Computed values

According to r²SCAN, a neutral Ta vacancy in Ta9VO25 (I-4) (site 8g at 0.12 0.68 1.0, Ta-rich) has a defect formation energy of 14.89 eV.
At the r²SCAN level, a neutral Al vacancy in BiGa2Al(BO3)4 (C2) (Al-rich) shows a formation energy before geometry optimization of 14.97 eV and a change in total magnetic moment of 1 Bohr magnetons.
At the r²SCAN with HSE06 band edges level, Ga on Cu's site in Cu3GaAl2Se6 (C2) (site 2a at 0 0 0, in the growth that favours it most) shows a formation energy at the VBM for charge state +2 of -0.41 eV and a formation energy at the VBM for charge state 0 of 1.91 eV.
According to HSE06, a N–vacancy defect pair (N(O)–V(O)) in rhombohedral perovskite lanthanum aluminate (remark: N_O–v_O(+6) may not be converged) has a binding energy of the complex (N(O)^•••• + V(O)^•• → (N(O)–V(O))^••••••, isolated defects minus complex) of -0.49 eV.
At the HSE06 level, a random solid solution of MgSi0.125Ge0.875As2 (I-42d) shows an Ec(k) − E_VBM at zone-boundary k = (0.5, 0.5, 0) of 1.85 eV.
At the r²SCAN with HSE06 band edges level, Pt on Ga's site in zinc-blende GaAs (F-43m) (remark: further charges may be stable) shows a (0/-) level relative to the valence band maximum of 0.73 eV, a (0/-) level's depth below the conduction band minimum of 0.62 eV, a (-/2-) level relative to the valence band maximum of 1.18 eV and a (-/2-) level's depth below the conduction band minimum of 0.17 eV.
According to HSE06, an antiperovskite potassium auride oxide(210) slab (top layer K2O, then KAu, from the bulk band edges) has an EA of 1.77 eV.
At the HSE06 level, an O vacancy in Bi2WO4(TeO3)2 (C2/c) (site 8f at 0.0 0.1 0.9) shows a (2+/0) level relative to the valence band maximum of 2.13 eV and a (2+/0) level's depth below the conduction band minimum of 1.78 eV.
According to r²SCAN, a EuPd2Sb2(101) slab (P4/nmm) (top layer half a layer of Eu, then PdSb) has a surface energy σ of 0.79 J/m^2.
At the HSE06 level, the (001) surface plane of Tl2CO3 (thallium carbonate) (C2/m) (top layer O, then Tl, from the bulk band edges) shows an ionisation energy of 6.19 eV.
According to r²SCAN+rVV10, an Y5PtBi2(001) slab (Pnma) (top layer 2 Y, then Y) has a vacuum work function of 3.06 eV.
At the r²SCAN with HSE06 band edges level, interstitial K in K2HfH6 (P-62m) (in equilibrium with the phases into which the crystal would decompose) shows a formation energy at the VBM for charge state +1 of -0.10 eV, a formation energy at the VBM for charge state 0 of 3.80 eV and a formation energy at the VBM for charge state -1 of 9.23 eV.
According to r²SCAN+rVV10, a La4Bi2S9(100) slab (Pnma) (top layer half a layer of S, then S, La, BiS, Bi, S, S, S, S, La, La, La, S, S, S, S, La, La, La, S, S, S, S, Bi, BiS, La, S, 2 S and S, from the bulk band edges) has an EA of 4.55 eV.
According to PBE0, an Al–N defect pair (Al(Si)–N(O)) in α-quartz silica has a binding energy of the complex (Al(Si)^× + N(O)^• → (Al(Si)–N(O))^•, isolated defects minus complex) of 1.80 eV, a binding energy of the complex (Al(Si)^× + N(O)^× → (Al(Si)–N(O))^×, isolated defects minus complex) of 1.61 eV, a binding energy of the complex (Al(Si)′ + N(O)^× → (Al(Si)–N(O))′, isolated defects minus complex) of -0.18 eV and a binding energy of the complex (Al(Si)′ + N(O)′ → (Al(Si)–N(O))′′, isolated defects minus complex) of -2.04 eV.
At the r²SCAN+rVV10 with HSE06 band edges level, an O atom occupying an As lattice site in MgSnAsP (I2_12_12_1) shows a luminescence band width at room temperature for capture of a hole by the defect with charge -1 of 0.35 eV.
According to DD-RSH-CAM, O vacancy in Bi3Al5O12 (Ia-3d) (remark: further charges may be stable) has a (2+/0) level relative to the valence band maximum of 3.26 eV, a (2+/0) level's depth below the conduction band minimum of 1.93 eV, a (0/2-) level relative to the valence band maximum of 3.68 eV and a (0/2-) level's depth below the conduction band minimum of 1.51 eV.
According to r²SCAN, a W5Ge3(110) slab (I4/mcm) (top layer half a layer of Ge, then W2Ge) has an azimuthally averaged tensile surface stress of 3.9 N/m.
According to r²SCAN+rVV10 with HSE06 band edges, a Sm atom occupying a Pd lattice site in PdGeO4 (C2/m) (in equilibrium with the phases into which the crystal would decompose) (remark: further charges may be stable) has a midgap formation energy of 3.47 eV.
According to r²SCAN with HSE06 band edges, interstitial Sc in ScInO3 (R-3) (remark: further charges may be stable) has a luminescence band width at room temperature for capture of a hole by the defect with charge +2 of 0.65 eV.
At the r²SCAN with HSE06 band edges level, an Al atom occupying a Ge lattice site in Dy3CuGeSe7 (P6_3) (remark: further charges may be stable; 4f levels left out) shows a (0/-) level relative to the valence band maximum of 0.24 eV and a (0/-) level's depth below the conduction band minimum of 1.79 eV.
According to r²SCAN+rVV10, an Y2PTe(10-11) slab (P6_3/mmc) (top layer half a layer of P, then Te) has a vacuum work function of 3.91 eV.
According to r²SCAN+U, a Mg3MnO2(BO3)2(11-1) slab (C2/m) (top layer O, then O and O, from the bulk band edges) has an EA of 4.92 eV.
According to r²SCAN+U, an α-SrCr2O4(011) slab (top layer half a layer of O, then Sr) has an average surface formation energy of 1.43 J/m^2, a filled surface-state level above Ev of 0.95 eV, an offset of the empty surface band minimum below the bulk CBM of 0.82 eV and a mean tensile surface stress averaged over in-plane directions of 1.2 N/m.
According to r²SCAN, an Er5Au2Sb(001) slab (I4/mcm) (top layer half a layer of Sb, then 2 Er) has an azimuthally averaged tensile surface stress of 0.1 N/m.